According to r2SCAN, an O atom (bonded to 2 In and 1 Ga; 3.41 Å from the defect) at an O vacancy holding one H (charge -1; as H on metal; the missing O was bonded to 3 In and 1 Ga; nearest metals In at 2.1 Å, In at 2.2 Å, Ga at 2.5 Å, In at 2.7 Å and In at 3.6 Å) in amorphous In-Ga oxide (In:Ga = 3:1) (remark: not checked against measurements; a learned potential made the glass; it may ionize in a larger cell; metals trap two of the electrons, and in HSE06 such forms are almost never as stable as charge +1; without the cell's charged background, about 0.2 eV higher per unit of positive charge; with the core hole its sign may differ) has an initial-state O 1s binding-energy shift (relative to its element's mean in the defect-free film) of -0.27 eV and an initial-state O 1s binding-energy shift (relative to the same atom without the defect) of -0.10 eV.

According to r2SCAN, an O atom (bonded to 3 In and 1 Zn; 2.60 Å from the defect) at an O vacancy with one H 3.7 Å away (charge +1; as H on metal; the missing O was bonded to 3 In and 1 Zn; the metals nearest to the vacant site are Zn at 1.6 Å, In at 2.1 Å, In at 2.6 Å, Zn at 3.0 Å and In at 3.0 Å) in amorphous In-Ga-Zn oxide (In:Ga:Zn = 5:1:3) (remark: not checked against measurements; a learned potential made the glass; without the cell's charged background, about 0.2 eV higher per unit of positive charge; with the core hole its sign may differ) has an initial-state O 1s binding-energy shift (relative to its element's mean in the defect-free film) of 0.31 eV and an initial-state O 1s binding-energy shift (relative to the same atom without the defect) of 0.43 eV.

At the r2SCAN level, an O atom (bonded to 2 Ga and 1 Zn; to 1 In, 2 Ga and 1 Zn without the defect; 2.68 Å from the defect) at an O vacancy (charge +2; the missing O was bonded to 1 In and 2 Ga; nearest metals Ga at 2.1 Å, Ga at 2.3 Å, In at 3.2 Å, In at 3.4 Å and Ga at 3.5 Å) in amorphous oxide with a metal composition of In:Ga:Zn = 1:2:1 (remark: not checked against measurements; a learned potential made the glass; the structure isn't a minimum in HSE06; includes a lasting rearrangement of the glass; without the cell's charged background, about 0.2 eV higher per unit of positive charge; with the core hole its sign may differ) shows an initial-state O 1s binding-energy shift (relative to its element's mean in the defect-free film) of 0.41 eV and an initial-state O 1s binding-energy shift (relative to the same atom without the defect) of 0.27 eV.

According to r2SCAN, an O atom (bonded to 2 In and 1 Zn; 3.84 Å from the defect) at an O vacancy holding one H (charge -1; as H on metal; the missing O was bonded to 2 In and 1 Zn; nearest metals In at 1.8 Å, In at 1.9 Å, Zn at 2.2 Å, Ga at 2.8 Å and Ga at 3.0 Å) in InGaZnO$_4$ with an amorphous structure (remark: not checked against measurements; a learned potential made the glass; the structure isn't a minimum in HSE06; it may ionize in a larger cell; metals trap two of the electrons, and in HSE06 such forms are almost never as stable as charge +1; without the cell's charged background, about 0.2 eV higher per unit of positive charge; with the core hole its sign may differ) has an initial-state O 1s binding-energy shift (relative to its element's mean in the defect-free film) of -0.68 eV and an initial-state O 1s binding-energy shift (relative to the same atom without the defect) of -0.06 eV.

At the r2SCAN level, an O atom (bonded to 2 Ga and 1 Zn; 3.19 Å from the defect) at interstitial H (charge -1; as H on metal; nearest metals Ga at 1.7 Å, Ga at 1.8 Å, Ga at 2.8 Å, Ga at 3.0 Å and Ga at 3.6 Å) in a-GaZnO (Ga:Zn = 5:1) (remark: not checked against measurements; a learned potential made the glass; usually not the lowest form at this charge; includes a lasting rearrangement of the glass; without the cell's charged background, about 0.2 eV higher per unit of positive charge; with the core hole its sign may differ) shows an initial-state O 1s binding-energy shift (relative to its element's mean in the defect-free film) of 0.21 eV and an initial-state O 1s binding-energy shift (relative to the same atom without the defect) of -0.23 eV.

According to r2SCAN, an O atom (bonded to 1 In and 3 Zn; 3.61 Å from the defect) at an O vacancy holding one H (charge -1; as H on metal; the missing O was bonded to 1 Ga and 3 Zn; nearest metals Ga at 1.8 Å, Zn at 2.0 Å, Zn at 2.0 Å, Zn at 2.6 Å and In at 3.3 Å) in amorphous oxide with a metal composition of In:Ga:Zn = 1:3:6 (remark: not checked against measurements; a learned potential made the glass; it may ionize in a larger cell; metals trap two of the electrons, and in HSE06 such forms are almost never as stable as charge +1; without the cell's charged background, about 0.2 eV higher per unit of positive charge; with the core hole its sign may differ) has an initial-state O 1s binding-energy shift (relative to its element's mean in the defect-free film) of -0.32 eV and an initial-state O 1s binding-energy shift (relative to the same atom without the defect) of -0.07 eV.

At the r2SCAN level, an O atom (bonded to 1 Ga and 2 Zn; 2.34 Å from the defect) at interstitial H (charge -1; as a hydroxyl; nearest metals Zn at 2.4 Å, Ga at 2.4 Å, Zn at 2.4 Å, Zn at 2.6 Å and Ga at 3.2 Å) in amorphous Ga-Zn oxide (Ga:Zn = 1:1) (remark: not checked against measurements; a learned potential made the glass; metals trap two of the electrons; includes a lasting rearrangement of the glass; without the cell's charged background, about 0.2 eV higher per unit of positive charge; with the core hole its sign may differ) shows an initial-state O 1s binding-energy shift (relative to its element's mean in the defect-free film) of 0.04 eV and an initial-state O 1s binding-energy shift (relative to the same atom without the defect) of 0.16 eV.

According to r2SCAN, an O atom (bonded to 2 In, 1 Ga and 1 Zn; to 1 In, 1 Ga and 1 Zn without the defect; 3.81 Å from the defect) at interstitial H (charge +1; as a hydroxyl; nearest metals Ga at 2.3 Å, In at 2.7 Å, In at 2.7 Å, In at 2.9 Å and In at 2.9 Å) in amorphous oxide with a metal composition of In:Ga:Zn = 3:1:2 (remark: not checked against measurements; a learned potential made the glass; includes a lasting rearrangement of the glass; without the cell's charged background, about 0.2 eV higher per unit of positive charge; with the core hole its sign may differ) has an initial-state O 1s binding-energy shift (relative to its element's mean in the defect-free film) of 0.17 eV and an initial-state O 1s binding-energy shift (relative to the same atom without the defect) of 0.46 eV.

According to r2SCAN, an O atom (bonded to 2 In and 2 Ga; to 1 In and 2 Ga without the defect; 2.76 Å from the defect) at an O vacancy with one H 2.8 Å away (charge -1; as H on metal; the missing O was bonded to 3 In; the metals nearest to the vacant site are In at 1.6 Å, In at 1.8 Å, In at 2.3 Å, In at 3.2 Å and Ga at 3.6 Å) in amorphous oxide with a metal composition of In:Ga:Zn = 3:1:1 (remark: not checked against measurements; a learned potential made the glass; it may ionize in a larger cell; metals trap two of the electrons, and in HSE06 such forms are almost never as stable as charge +1; without the cell's charged background, about 0.2 eV higher per unit of positive charge; with the core hole its sign may differ) has an initial-state O 1s binding-energy shift (relative to its element's mean in the defect-free film) of 0.01 eV and an initial-state O 1s binding-energy shift (relative to the same atom without the defect) of 0.19 eV.

According to r2SCAN, an O atom (bonded to 2 Ga and 2 Zn; 2.54 Å from the defect) at an O vacancy holding one H (charge -1; as H on metal; the missing O was bonded to 2 Ga and 1 Zn; nearest metals Ga at 1.4 Å, Zn at 1.8 Å, Ga at 2.2 Å, Ga at 3.1 Å and Ga at 3.2 Å) in amorphous Ga-Zn oxide (Ga:Zn = 2:1) (remark: not checked against measurements; a learned potential made the glass; metals trap two of the electrons; without the cell's charged background, about 0.2 eV higher per unit of positive charge; with the core hole its sign may differ) has an initial-state O 1s binding-energy shift (relative to its element's mean in the defect-free film) of 0.86 eV and an initial-state O 1s binding-energy shift (relative to the same atom without the defect) of 0.23 eV.

According to r2SCAN, an O atom (bonded to 3 In; to 3 In and 1 Zn without the defect; 2.55 Å from the defect) at an O vacancy (charge 0; the missing O was bonded to 4 In; nearest metals In at 2.0 Å, In at 2.0 Å, In at 2.5 Å, In at 2.6 Å and In at 3.3 Å) in a-InZnO (In:Zn = 2:1) (remark: not checked against measurements; a learned potential made the glass; it may ionize in a larger cell; includes a lasting rearrangement of the glass; with the core hole its sign may differ) has an initial-state O 1s binding-energy shift (relative to its element's mean in the defect-free film) of -0.35 eV and an initial-state O 1s binding-energy shift (relative to the same atom without the defect) of 0.27 eV.

At the r2SCAN level, an O atom (neighbours Ga at 1.81 Å (which has 4 O), Ga at 1.91 Å (5 O), In at 2.18 Å (7 O); 3.74 Å from the defect) at an O vacancy holding one H (charge -1; as H on metal; the missing O was bonded to 1 In and 2 Ga; nearest metals In at 1.7 Å, Ga at 1.9 Å, Ga at 2.4 Å, In at 3.2 Å and Ga at 3.4 Å) in a-InGaO (In:Ga = 2:1) (remark: not checked against measurements; a learned potential made the glass; it may ionize in a larger cell; metals trap two of the electrons, and in HSE06 such forms are almost never as stable as charge +1; without the cell's charged background, about 0.2 eV higher per unit of positive charge; with the core hole its sign may differ) shows an initial-state O 1s binding-energy shift (relative to its element's mean in the defect-free film) of -0.14 eV and an initial-state O 1s binding-energy shift (relative to the same atom without the defect) of -0.40 eV.